the gas-phase ion-pair formation e⁻ + Co(CO)(NO)(thf) → Co(CO)(NO)⁻ + THF⁺ + e⁻, thf: tetrahydrofuran / PBE0-D3(BJ)//ωB97X-D3(BJ) (remark: not checked against measurements) / thermochemical threshold energy at 0 K 8.53 eV
amorphous phase of In-Ga-Zn-O with 1:4:1 cation stoichiometry, O atom (bonded to 2 Ga and 1 Zn at 1.84 to 2.04 Å), quenched, defect-free, sample ID 6 / HSE06 on r2SCAN geometries (remark: such values missed their lab check; a learned potential made the glass) / quadrupole coupling C_Q of ¹⁷O 4.25 MHz
Y/W co-substituted anatase TiO₂ with 2 Y and 1 W on the Ti sublattice per 16 f.u., stress-free P1 structure, lowest-energy arrangement identified / r2SCAN+rVV10 (remark: not checked against measurements) / mean bond length of Ti 1.938 Å / shortest bond of Ti 1.743 Å / effective coordination number of Ti 5.6 / largest displacement of Ti from its ideal site 0.26 Å / mean bond length of W 1.890 Å / shortest bond of W 1.777 Å
MFM capacitor at V = 0 (film: Pca21 Hf₀.₅Zr₀.₅O₂ (001), both electrodes: W (110)), 8 cation planes thick, ordered alloy, bcc W strained to fit the film, abrupt single-domain model, polarization counted from cubic fluorite, with Mg in place of all the outermost cations and 1 O removed for each outermost cation at its top interface / RPBE on r2SCAN+rVV10 geometries (remark: not checked against measurements; such voltages were far off in lab checks, mostly with the wrong sign) / built-in voltage (top electron barrier minus bottom, at zero displacement field) 0.76 V
AlN, Ge incorporated on the Al sublattice next to Be incorporated on the Al sublattice, charge -1, spin 1/2, about Cs symmetry, nucleus: Al with 4 N at 1.89 to 1.90 Å, 5.19 Å from the atom with the most spin, mean of 2 alike / HSE06 hybrid DFT (remark: this charge is never the stable one; rough, as it's sensitive to the k-mesh; the isotropic part lacks core polarization) / isotropic ²⁷Al hyperfine coupling a 20.2 MHz / axial ²⁷Al hyperfine coupling b (A∥ = a + 2b) 0.50 MHz
reactant-side complex in the gas-phase protolytic ligand exchange TiF₄ + CH₃C(O)OH → Ti(CH₃C(O)O)F₃ + HF, multiplicity: singlet / ωB97X-D3(BJ) / Ti-F distance (bond that the reaction breaks) 1.82 Å / Ti-F Mayer bond order (bond that the reaction breaks) 0.75 / H-O distance (bond that the reaction breaks) 0.99 Å / H-O Mayer bond order (bond that the reaction breaks) 0.90 / Ti-O distance (bond that the reaction forms) 2.20 Å / Ti-O Mayer bond order (bond that the reaction forms) 0.31
C [Fd-3m], Hg on C's site, charge -1, spin 1/2, about C3v symmetry, nucleus: C with 3 C at 1.49 Å and 1 Hg at 1.96 Å, with the most spin / r2SCAN on HSE06 geometries / net spin on the atom (in its Voronoi cell) 0.416 electrons
SiH₃SiH* dissociation to SiH₃* and SiH* on the Si termination of ZrSi₂(021) (c < a < b setting) / harmonic transition-state theory on r2SCAN+rVV10//rev-vdW-DF2 (remark: the same calculation in rev-vdW-DF2 missed its lab check on barriers; a bond is so stretched that an adsorbate may be little more than its pieces; the barrier may be far too high, as the path may not begin at the reactant's lowest pose; the path may not begin at the reactant's pose) / log10 of the forward rate constant in s⁻¹ (200 °C) 7.4 / log10 of the forward rate constant in s⁻¹ (300 °C) 8.4 / log10 of the forward rate constant in s⁻¹ (400 °C) 9.1
reaction Ru(dmpd)2* → Ru(CH3C(CH)CHC(CH2)CH3)(dmpd)* + H* on Ru(0001) precovered with 7.5 O per nm², 1.59 nm² cell, dmpd: 2,4-dimethylpentadienyl / harmonic transition-state theory on RPBE//rev-vdW-DF2 (remark: any barrier to entering the layer is left out; may be too fast, as any rise to the separated fragments isn't counted) / log10 of the reaction probability per collision from the gas (300 °C, if the layer doesn't block it) -21.0
vacuum-separated ZrO₂ (101) slab containing 6 cation planes and constructed from the tetragonal structure (space group P42/nmc), indexed on a 3.6 × 3.6 × 5.2 Å cell, with 2 H2O taken up on each face, doped with 1 Ge for Zr per 45 Å² cell, dopants in the second cation layer / LDA on r2SCAN+rVV10 geometries (remark: not checked against measurements) / solution energy (taking up rutile GeO2 and giving off monoclinic ZrO2) -0.336 eV per Ge
adsorbate-free monoclinic HfO₂(001) surface, ordered monolayer of the phosphonic acid C6H2F5O3P (R-PO(OH)2 → RPO3H* + H*, R = pentafluorophenyl, H* on a surface anion), Γ = 3.79 molecules nm⁻², 2/cell / r2SCAN+rVV10 on rev-vdW-DF2 geometries (remark: this kind of calculation missed its lab check; such changes were mostly too negative; the surface may rebuild to a lower form; protons moved, so the layer isn't quite the equation's product; includes a rearrangement of the surface) / change in work function on coating (the step in the vacuum level, with no band bending) -0.54 eV
O in-diffusion at Si-terminated Mo₃Si(110), initial state: most stable surface site, final state: most stable subsurface site down to 2.15 Å, moving atom: the most weakly adsorbed of 7 O per cell (10.3 nm⁻²), others remain adsorbed / rev-vdW-DF2 (remark: not checked against measurements) / overall barrier (without zero-point energy) 2.03 eV / zero-point correction to the barrier -0.01 eV / rate prefactor (300 °C) 6e+12 s⁻¹
the gas-phase protolysis SiHCl3 + CH3C(O)OH → SiCl3OC(CH3)(O) + H2 / ωB97X-D3(BJ) / Si-O distance (new bond in the first product) 1.65 Å / Si-O Mayer bond order (new bond in the first product) 1.18 / Hirshfeld charge on the Si in the first product 0.41 e / H-H distance (new bond in the second product) 0.76 Å / H-H Mayer bond order (new bond in the second product) 1.00
4H-SiC(0001), with one OH on each top Si atom, reaction O-H* + ZnEt2 → O-ZnEt* + C2H6 (first ligand exchange), slab area 0.98 nm² per cell / HSE06-D3(BJ)//r2SCAN+rVV10 with a CCSD(T) cluster correction (remark: r2SCAN+rVV10 missed its lab check on barriers; on the hexagonally stacked one of this polytype's two terraces) / activation barrier (from the adsorbed state) 0.61 eV / transition-state energy (relative to the separated reactants) 0.04 eV / reverse barrier (from the adsorbed products) 2.22 eV / overall barrier (largest rise from any state to a later one, desorption included) 0.61 eV
Pt(MeCp)Me3 adsorbed on fluorinated bixbyite In2O3(111), with 3.4 bridging F per nm², molecularly adsorbed at 0.56 per nm² / rev-vdW-DF2//r2SCAN+rVV10 (remark: not checked against measurements) / adsorption energy (negative if bound) -1.00 eV
an SnS-type monolayer of SiGeS2 (Si and S above, Ge and S below), lowest form kept from a search in a 2×2 cell, on the polar form's lattice, space group P1 / r2SCAN+rVV10 (remark: not checked against measurements; the gap closes away from the polar form, so it's sensitive to the k-mesh; only roughly relaxed, and may have returned to the polar or another known form) / energy relative to the polar form -56.00 meV per 4-atom cell